Q: What does HSE06 give for the H–Zn complex (H_i–Zn_Al) in wurtzite aluminium nitride (P63mc, No. 186) (charge -1, spin 1/2, about Cs symmetry, nucleus: Al with 4 N at 1.87 to 1.90 Å, 4.0 Å from the atom with the most spin) (remark: this charge is never the stable one; the isotropic part lacks core polarization)?
A: The isotropic hyperfine parameter a for ²⁷Al is 27.7 MHz and the ²⁷Al dipolar hyperfine coupling b (A∥ = a_iso + 2b) is 2.41 MHz.